α-cristobalite SiO2(101) with 4.9 single silanols per nm², C atom (in C4H11N2, which has no bond to the surface; bonded to 3 H and C) of reacted N,N'-dimethylacetamidine (turned into C4H11N2 (with H from the slab, with no bond to the surface)), coverage 0.61 per nm² by PBEsol ΔSCF on r2SCAN+rVV10 geometries (remark: not checked against measurements; other products may be lower) => core-level C 1s binding-energy shift (relative to C bonded to 3 H and C in gaseous HMe-amd) 0.64 eV
hydroxylated monoclinic HfO2(-111), with 2.3 terminal OH and 2.3 bridging OH per nm², C atom (in C8H11O2Si; bonded to H and 2 C; one of 5 alike) of the adsorbed product of the step O-H* + SiPh(OMe)3 → O-SiPh(OMe)2* + MeOH, coverage 0.76 per nm² by PBEsol ΔSCF on r2SCAN+rVV10 geometries (remark: not checked against measurements; the product may have lower forms) => core-level C 1s binding-energy shift (relative to C bonded to H and 2 C in gaseous SiPh(OMe)3, 1.39 and 1.40 Å from its heavy neighbours) -0.53 eV
Ru(0001), with a quarter layer of O in hcp hollows (2×2), C atom (bonded to 3 H and N; one of 8 alike) of intact adsorbed Hf(NMe2)4, coverage 0.99 per nm² by RPBE ΔSCF on r2SCAN+rVV10 geometries (remark: not checked against measurements) => core-level C 1s binding-energy shift (relative to C bonded to 3 H and N in gaseous Hf(NMe2)4, after adding the adsorbate-free surface's work function) -0.89 eV
RuAl(110) (clean surface), C atom (bonded to H, 2 C and Co; one of 5 alike) of intact adsorbed CoCp(CO)2, coverage 1.00 per nm² by RPBE ΔSCF on r2SCAN+rVV10 geometries (remark: not checked against measurements) => core-level C 1s binding-energy shift (relative to C bonded to H, 2 C and Co in gaseous CoCp(CO)2, after adding the adsorbate-free surface's work function) -1.63 eV
bare Mo(110), C atom (bonded to H, 2 C and Mo, and to 2 Mo of the surface) of intact adsorbed Mo(C6H6)2, coverage 0.89 per nm² by PBEsol ΔSCF on r2SCAN+rVV10 geometries (remark: not checked against measurements; partly dissociated, with a bond stretched by over 18%; at best metastable, as a reacted form is lower) => core-level C 1s binding-energy shift (relative to C bonded to H, 2 C and Mo in gaseous Mo(C6H6)2, after adding the adsorbate-free surface's work function) -0.28 eV
clean α-Al₂O₃(0001) surface, C atom (in C5H5; bonded to H and 2 C; one of 4 alike) of reacted ZrCp(NMe2)3 (split into C6H18N3Zr (on Al and O) and C5H5 (on Al)), coverage 0.73 per nm² by HSE06 ΔSCF on r2SCAN+rVV10 geometries (remark: not checked against measurements; other products may be lower) => core-level C 1s binding-energy shift (relative to C bonded to H, 2 C and Zr in gaseous ZrCp(NMe2)3) -1.81 eV
beta-Si₃N₄ (0001) (clean surface), C atom (bonded to 3 H and N; 1.9 Å above the adsorbate-free surface's top heavy atom) of intact adsorbed SiMe3(NMe2), coverage 0.67 per nm² by HSE06 ΔSCF on r2SCAN+rVV10 geometries (remark: not checked against measurements; the surface is metastable, as it has a lower form; at best metastable, as a reacted form is lower) => core-level C 1s binding-energy shift (relative to C bonded to 3 H and N in gaseous SiMe3(NMe2)) -0.18 eV
Si(100)-(2×1):H with H–Si–Si–H dimers, C atom (in C11H21O2; bonded to H and 2 C) of reacted 2,2,6,6-tetramethyl-3,5-heptanedione (enol) (turned into C11H21O2 (with H from the slab, on Si)), coverage 0.42 per nm² by PBEsol ΔSCF on r2SCAN+rVV10 geometries (remark: not checked against measurements; other products may be lower) => core-level C 1s binding-energy shift (relative to C bonded to H and 2 C in gaseous Hthd) -1.35 eV